First-principles data

compound & system & functional & remark & magnitude of the vacuum potential step across the slab [eV] \\
\hline
6-cation-layer rutile (P42/mnm) GeO2(101) slab in vacuum & 2×1 supercell, 2 HF adsorbed on each surface per 46 Å² cell & LDA on r2SCAN+rVV10 geometries & not checked against measurements; sensitive to the arrangement of H & 0.00 \\
slab model of the orthorhombic Pca21 Hf0.5Zr0.5O2 (010) surface (free-standing, 6 cation layers) & polar c axis, alternating Hf and Zr planes, 2 O adsorbed as peroxide on each surface per 27 Å² cell & r2SCAN on r2SCAN+rVV10 geometries & not checked against measurements & 1.18 \\
free-standing (111) slab of monoclinic (P21/c) HfO2 with 5 cation layers & 3 HCl(ads) per side per cell, cell area 49 Å² & LDA on r2SCAN+rVV10 geometries & not checked against measurements; sensitive to the arrangement of H & 0.00 \\
a free-standing (110) film of 10 cation layers cut from zinc blende (F-43m) GaN & indexed on a 4.5 × 4.5 × 4.5 Å cell, 2×2 cell, with 3 H2O taken up on each face per 57 Å² cell & PBEsol on r2SCAN+rVV10 geometries & not checked against measurements; sensitive to the arrangement of H & 0.00 \\